{"formula": "SiO2(101) (α-cristobalite, OSiMe3: 2.4 nm⁻², OH: 2.4 nm⁻²)", "case": "Ta atom (bonded to 5 F, and to O of the surface) of intact adsorbed TaF5, adsorbed at an areal density of 0.61/nm²", "xc": "r2SCAN ΔSCF on r2SCAN+rVV10 geometries", "remark": "its lab check passed, but had no case like this; one of several forms of this termination; its calibration, in a metal, may not carry over; less sure, as electrons probably drifted into a level that the hole pulls down; less sure for a transition metal in a compound", "Ta 4f7/2 core ionization energy (relative to the vacuum level of the surface with no adsorbate, calibrated using one experimental peak) [eV]": 33.72}
{"formula": "uncovered (110) face of tantalum", "case": "surface Ta atom (bonded to H and 10 Ta, and to C of the adsorbate; level with the adsorbate-free surface's top heavy atom; one of 3 alike) beside the adsorbed product of the step AlMe2* → AlMe* + Me* (earlier: AlMe3 monomer dissociates at its bond to Me), adsorbed at an areal density of 0.81/nm²", "xc": "r2SCAN ΔSCF on r2SCAN+rVV10 geometries", "remark": "its lab check passed, but had no case like this; the product may have lower forms", "Ta 4f7/2 binding energy (referenced to the Fermi level, calibrated to one measured line) [eV]": 22.04, "Ta 4f7/2 CLS relative to the substrate component [eV]": 0.47, "initial-state contribution to the Ta 4f7/2 core-level shift relative to the substrate peak [eV]": 0.58, "Ta 4f7/2 core-level shift from the substrate line (final-state part only) [eV]": -0.11}
{"formula": "TaN(100) (cubic, clean, distorted)", "case": "surface Ta atom (bonded to 5 N, and to C of the adsorbate; 2.6 Å below the adsorbate-free surface's top heavy atom) beside reacted CF2 (split into C (on N and Ta) and 2 × F (on Ta)), adsorbed at an areal density of 0.65/nm²", "xc": "PBEsol ΔSCF on r2SCAN+rVV10 geometries", "remark": "its lab check passed, but had no case like this; the thin slab distorts; the surface is metastable, as it has a lower form; the slab is probably too thin, so it may be 0.4 eV off; its calibration, in a metal, may not carry over; other products may be lower", "Ta 4f7/2 binding energy (referenced to the Fermi level, calibrated to one measured line) [eV]": 23.26}